Simulation summary

crystal	space group	case	method	remark	result
rhombohedral At2KNaSe6	R3	-	PET-MAD-S 1.6 (machine-learned potential)	-	K_0 8 GPa
tetragonal AsF5K2O	I4mm	-	GGA-PBEsol	-	cell volume per atom 16 Å³ per atom
tetragonal AlCuS4Sn	I-4	-	HSE	-	theoretical direct gap E_g,dir 2.469 eV
tetragonal RuW4	I4/mmm	-	BEEF-vdW	-	cell volume per atom 16 Å³ per atom
CsRbLiGaH6	P3m1	-	r²SCAN	without LO-TO splitting	maximum zone-center phonon frequency (no LO-TO splitting) 1452 cm^-1
tetragonal Mn8Pd	I4/mmm	-	HISS	-	theoretical band gap 0.0 eV
tetragonal Al3CoTi2	P4/mmm	keeping the Mn2CoAl3 lattice	GGA-PBEsol	without LO-TO splitting	maximum zone-center phonon frequency (no LO-TO splitting) 476 cm^-1
monoclinic LuS2	C2/m	-	PBEsol+D3(BJ)	-	theoretical band gap 1.8 eV
WC-type SeZr	-	-	SevenNet-0 (machine-learned potential)	-	cell volume per atom 20 Å³ per atom
stannite Cu2SiTe4Zn	I-42m	ε_biax = +2.4% in the (100) plane	GGA-PBEsol	-	lowest zone-center optical phonon frequency (negative if imaginary) 54.83 cm^-1
Cs2RbIrO6	Fm-3m	-	MACE-MPA-0+D3(BJ) (machine-learned potential)	-	lowest zone-center optical phonon frequency (negative if imaginary) -64.51 cm^-1
TiSiP2	Pm	-	PBEsol+DMFT	-	maximum long-time d-shell magnetic moment in the paramagnetic phase 0.000 Bohr magnetons; highest instantaneous on-site magnetic moment of the d electrons 1.584 Bohr magnetons
YRhS	F-43m	-	SevenNet-0 (machine-learned potential)	without LO-TO splitting	maximum zone-center phonon frequency (no LO-TO splitting) 172 cm^-1
Rh2NiAl3	P4/mmm	-	HSE12s	-	electronic DOS in a window of about ±0.2 eV centered on the Fermi energy 0.254 states/eV per atom
YSbO2S	P3m1	-	r²SCAN	-	theoretical band gap 2.2 eV
tetragonal Ag2GaScSe4	I-4	-	r²SCAN	-	lowest zone-center optical phonon frequency (negative if imaginary) 24.79 cm^-1
K3Cu2AgC6	C2/m	-	PET-MAD-S 1.6+D3(BJ) (machine-learned potential)	-	isotropic shear modulus μ (Hill approximation) 16.59 GPa; E_VRH 42.93 GPa; maximum zone-centre vibrational frequency of the computational cell 1974 cm^-1; energy of mixing ΔE_mix (reference states: KCuC2 and KAgC2, both in space group P4/mmm) 1.906 meV/atom; Poisson's ratio from the Hill-averaged bulk and shear moduli 0.294; longitudinal acoustic velocity (polycrystalline average) 4.641 km s⁻¹
La3AuN3	P4/mmm	-	PET-OMat-S (machine-learned potential)	-	ΔE_f -1.2 eV atom⁻¹
tetragonal BeCd2MgTe4	P-42m	ε_biax = -0.8% in the (001) plane	r²SCAN	without LO-TO splitting	maximum zone-center phonon frequency (no LO-TO splitting) 392 cm^-1
orthorhombic nitrogen	C2221	at p = 1 GPa	optB88-vdW	-	cell volume per atom 17 Å³ per atom
hexagonal S8V3W	P-6m2	-	HSE06+D3(BJ)	-	K_0 66 GPa
tetragonal Pd2Ti	I4/mmm	+2% axial strain in the [100] direction	EAM (force field)	-	strain energy 0.072 meV/atom; stress along the uniaxial loading direction (positive for tension) 0.067 GPa
tetragonal NNbO2Sr	P4mm	-	GGA-PBEsol	doubtful: two programs disagree under PBEsol	double refraction (n_e − n_o) 0.101
orthorhombic BiCaN	Pmmn	-	LDA	-	electronic DOS in a window of about ±0.2 eV centered on the Fermi energy 0.180 states/eV per atom
MAX-phase GaNTi2	-	-	PBEsol+DMFT	-	theoretical band gap 0.0 eV
rhombohedral Ga3InN4	R3m	-	PBEsol0	-	cell volume per atom 12 Å³ per atom
cubic cesium hexafluorotantalate(V)	Fm-3m	-	PBEsol+D3(BJ)-ATM	-	cell volume per atom 29 Å³ per atom
TiNbWRu	Pmmm	-	TM	-	electronic DOS in a window of about ±0.2 eV centered on the Fermi energy 0.578 states/eV per atom; mean Fermi speed 4.704 10⁵ m/s
triclinic La4Lu3O12Sc	P-1	-	r²SCAN	-	cell volume per atom 14 Å³ per atom
tetragonal C3HfY2	I4/mmm	-	MACE-MPA-0 (machine-learned potential)	-	ΔE_f -0.3 eV atom⁻¹
tetragonal Al3Cr	I4/mmm	-	HSE	not the ground state; doubtful	lowest zone-center optical phonon frequency (negative if imaginary) 216.5 cm^-1
Pt2CuGa	I4/mmm	-	GGA-PBEsol	-	product of resistivity and electron mean free path, averaged over directions 10.37 10⁻¹⁶ Ω m²; basal-plane ρλ 13.02 10⁻¹⁶ Ω m²; ρ_0λ along c 7.364 10⁻¹⁶ Ω m²; Poisson's ratio from the Hill-averaged bulk and shear moduli 0.355; longitudinal acoustic velocity (polycrystalline average) 4.474 km s⁻¹; transverse wave speed c_T in a polycrystalline solid 2.122 km s⁻¹